DFT results

- (101) face of α-cristobalite (SiO2) bearing 4.9 single silanols (≡Si–OH) per square nanometre, reaction O-GaMe2* + Me2NNH2 → O-GaMe(NHNMe2)* + CH4 (co-reactant's ligand exchange; following O-H* + GaMe3 → O-GaMe2* + CH4; the grafted Ga is bonded to one O and one OH of the surface), computational cell spanning 1.63 nm^2: HSE06-D3(BJ)//r²SCAN+rVV10 with a ωB97M-V cluster correction (remark: r2SCAN+rVV10 missed its lab check on barriers) intrinsic activation energy (adsorbed state to transition state) 1.46 eV, ΔETS (vs. separated reactants) 0.19 eV, backward activation energy from the adsorbed product complex 0.97 eV
- Ge(100)-(2×1), with one OH and one H on each dimer, and every OH on the same side of the row, reaction O-H* + TiCl4 → O-TiCl3* + HCl (first ligand exchange), 1.28 nm² cell: HSE06-D3(BJ)//r²SCAN+rVV10 with a ωB97M-V cluster correction (remark: r2SCAN+rVV10 missed its lab check on barriers) ΔE‡ (from the adsorbed state) 0.81 eV, energy of the transition state above the separated reactants -0.52 eV, backward barrier from the adsorbed products 0.50 eV, energetic span δE, max(Ej − Ei) with state j after state i, desorption included 0.81 eV
- β-Si3N4(0001) functionalized with 6.0 NH2 and 6.0 NH per square nanometer, reaction N-SiH(NMe2)2* + N → N-SiH(NMe2)(NMeCH2)* + NH (hydrogen abstraction by a radical; following N-H* + SiH(NMe2)3 → N-SiH(NMe2)2* + HNMe2; the grafted Si is bonded to one NH of the surface), computational cell spanning 1.50 nm^2: RPBE//r²SCAN+rVV10 (remark: not checked against measurements) intrinsic activation energy (adsorbed state to transition state) 0.37 eV, ΔETS (vs. separated reactants) 0.43 eV, backward activation energy from the adsorbed product complex 0.28 eV, overall barrier height including desorption, max(Ej − Ei) over all states i and later states j 0.43 eV